Simulation summary

When tungsten(VI) oxide (space group P212121) is calculated with r2SCAN meta-GGA, the computed band gap is 3.23 eV. Measurements on WO3 (P21/c) find a band gap of 2.7 eV. When TlAg2AlTe4 (space group I-4) is calculated with HSE06 hybrid DFT, the computed band gap is 0.91 eV.